formula  symmetry  method  result
Ba2Ir2Sn2B  C2/m, no. 12  r²SCAN  single-crystal elastic constant C11 106 GPa; single-crystal elastic constant C12 30.9 GPa; single-crystal elastic constant C13 18.7 GPa; single-crystal elastic constant C22 118 GPa; single-crystal elastic constant C23 42.4 GPa; single-crystal elastic constant C33 57.3 GPa
K3Cu3Nb2Se8  C2/c, no. 15  r²SCAN  r²SCAN energy gap without spin-orbit interaction 1.78 eV
LaRh3Sn2  P6mm, no. 183  r²SCAN  N_5d(EF) of La in states/(eV·La atom) 0.20; N_4f(EF) of La in states/(eV·La atom) 0.029; N_4d(EF) of Rh in states/(eV·Rh atom) 0.30; N_5s(EF) of Sn in states/(eV·Sn atom) 0.017; N_5p(EF) of Sn in states/(eV·Sn atom) 0.23
Ba2TeF2  I4/mmm, no. 139  r2SCAN+rVV10  avg. Bader vol. (Ba) 25.6 Å³; avg. Bader vol. (Te) 50.0 Å³; avg. Bader vol. (F) 15.3 Å³
Ca3Mg2Ag  Cmmm, no. 65  r²SCAN  atomic volume 29 Å^3/atom
MgHfCoIr  F-43m, no. 216  r²SCAN  Drude plasma energy ħΩ_p 3.82 eV; Fermi-surface rms average of vF 4.83 ×10⁵ m/s; ρλ 18.0 ×10⁻¹⁶ Ω m²
SrCuNiF6  C2  r2SCAN+U  formation energy per atom -2.8 eV atom⁻¹
C7H7FN2S  P21/c, no. 14  r2SCAN+rVV10  main component Vzz of the EFG tensor at S 21.9 ×10²¹ V/m²; EFG asymmetry parameter η at the S site 0.38; magnitude of the S quadrupole coupling constant 36.7 MHz; highest zero-field quadrupole resonance frequency of the S nuclei 18.8 MHz; main component Vzz of the EFG tensor at F 27.3 ×10²¹ V/m²; EFG asymmetry parameter η at the F site 0.16
C12H11ClN4O  P-1, no. 2  r2SCAN+rVV10  magnitude of the Cl quadrupole coupling constant 67.1 MHz; highest zero-field quadrupole resonance frequency of the Cl nuclei 33.7 MHz
YNi4Zn2  I4/mmm  r²SCAN  atomic volume 13 Å^3/atom
Ta3W  Cmmm, no. 65  r²SCAN  imaginary part of the interband dielectric function at 3 eV 17; imaginary part of the interband dielectric function at 5 eV 14
CsRb6KO  P1, no. 1  r²SCAN  avg. Bader vol. (Cs) 85.1 Å³; avg. Bader vol. (Rb) 64.8 Å³; avg. Bader vol. (K) 158.4 Å³; avg. Bader vol. (O) 23.2 Å³
HgIn2ZrBr6  R3, no. 146  r2SCAN+rVV10  me* 5.20 m_0
Na3Sc2TiTe6  C2/m, no. 12  r2SCAN+rVV10  me* 1.90 m_0
Ba2GaAlTe5  Cmc21, no. 36  r2SCAN+rVV10 shifted to the HSE06 gap  refractive index in the long-wavelength limit 2.82; electronic contribution to the dielectric constant 7.97; 589 nm refractive index 3.19; birefringence Δn at long wavelengths 0.199; birefringence Δn at 589 nm 0.281; photon energy at which the direct absorption coefficient reaches 1 μm⁻¹ 1.55 eV
PrVGe3  P63/mmc, no. 194  r²SCAN  imaginary part of the interband dielectric function at 3 eV 26; imaginary part of the interband dielectric function at 5 eV 12
Ru2HfSi  P4/mmm, no. 123  r²SCAN  perceptual lightness L* 73; CIE a* 0.00; colour coordinate b* 1; chroma (C*ab) 1
C11H15Cl6NO3  P21, no. 4  r2SCAN+rVV10  per-atom electron population of the occupied N(2p) states 3.8; centre of gravity of the occupied N 2p states with respect to the top of the valence band -5.09 eV; per-atom electron population of the occupied Cl(3p) states 5.1; centre of gravity of the occupied Cl 3p states with respect to the top of the valence band -2.57 eV
VSi2O6  Pbca  r2SCAN+U  me* 14.00 m_0
C8H8HoNO9  P-1  r2SCAN+rVV10  mean atoms-in-molecules (AIM) charge on N -1.38 e; mean atoms-in-molecules (AIM) charge on H 0.43 e; mean atoms-in-molecules (AIM) charge on Ho 2.31 e; mean atoms-in-molecules (AIM) charge on C 0.88 e; mean atoms-in-molecules (AIM) charge on O -1.27 e
cubic gadolinium digermanate  -  r²SCAN  n-type DOS effective mass 0.33 m_0; conduction band effective density of states Nc at 300 K 4.8e+18 per cm³; energy separation to the next conduction band of the same spin 1.13 eV; valence-band hole effective mass 1.8 m_0; valence band DOS mass 2.9 m_0; VB effective density of states at 300 K 1.2e+20 per cm³
cubic LaNiO3  -  r2SCAN+U  imaginary part of the interband dielectric function at 0.5 eV 3.7; imaginary part of the interband dielectric function at 0.75 eV 4.4; imaginary part of the interband dielectric function at 1 eV 5.6; imaginary part of the interband dielectric function at 1.25 eV 6.8; imaginary part of the interband dielectric function at 1.5 eV 3.8; imaginary part of the interband dielectric function at 2 eV 2.3
La(SeO4)F  C2/m, no. 12  HSE06  theoretical minimum direct energy gap 6.42 eV; theoretical band gap in the presence of spin-orbit coupling 6.43 eV
LiTh2(PO4)3  Cc, no. 9  r²SCAN  formation energy per atom -3.1 eV atom⁻¹